DFT results

amorphous Ga-Zn oxide (Ga:Zn = 1:1), O atom (bonded to 1 Ga and 2 Zn; 2.40 Å from the defect) at an O vacancy holding two H (charge 0; as two H on metals; the missing O was bonded to 2 Ga and 1 Zn; nearest metals Ga at 1.8 Å, Ga at 1.9 Å, Zn at 2.4 Å, Zn at 2.6 Å and Ga at 3.4 Å)
functional: r2SCAN meta-GGA
remark: such values missed their lab check; a learned potential made the glass; includes a lasting rearrangement of the glass
quadrupole coupling C_Q of ¹⁷O: 3.34 MHz
field-gradient asymmetry η: 0.85

a-InGaZnO (In:Ga:Zn = 1:4:1), O atom (bonded to 1 In and 2 Ga; 2.98 Å from the defect) at an O vacancy (charge 0; the missing O was bonded to 1 In, 1 Ga and 1 Zn; nearest metals Ga at 1.5 Å, In at 1.6 Å, Zn at 2.2 Å, Ga at 3.3 Å and Ga at 3.6 Å)
functional: LAK on r2SCAN geometries
remark: such values missed their lab check; a learned potential made the glass
quadrupole coupling C_Q of ¹⁷O: 5.12 MHz